DFT results

K2BaMnV2O8 [P-3m1], -1% (11-20) biaxial strain
functional: mBJ
max. atomic spin moment m_s: 4.449 Bohr magnetons

manganese hexafluorotitanate [P-1]
functional: HSEsol
max. atomic spin moment m_s: 4.441 Bohr magnetons

gadolinium oxide [P63/mmc]
functional: PBEsol+SOC
max. atomic spin moment m_s: 6.731 Bohr magnetons
largest orbital moment magnitude on any atom: 0.022 Bohr magnetons

RuF2I2 [Cmmm]
functional: DFT-LDA
remark: not the ground state
max. atomic spin moment m_s: 0.344 Bohr magnetons

U2NiZnSn2 [P-6m2], +2% (0001) biaxial strain
functional: DFT (PBEsol)
remark: doubtful: the result may have an error that comes from the set-up or the analysis
max. atomic spin moment m_s: 2.064 Bohr magnetons

RbCrSe2 [R-3m], spins up-up-down-down
functional: AM05
max. atomic spin moment m_s: 2.827 Bohr magnetons
energy relative to the ferromagnetically initialized state: 65.73 meV per Cr atom

Fe3GaAl2 [P4/mmm]
functional: WC
max. atomic spin moment m_s: 0.772 Bohr magnetons

Rb3NiO2 [P42/mnm]
functional: DFT (r2SCAN)
max. atomic spin moment m_s: 0.857 Bohr magnetons